Simulation summary

## SiS2-type beryllium bromide, [001] axis strained by +3%, remaining dimensions unchanged
PBE+D3(BJ) results
mean nearest-neighbour distance: 2.199 Å
minimum first-shell distance around Br: 2.199 Å
first-shell Br bond distance (max.): 2.199 Å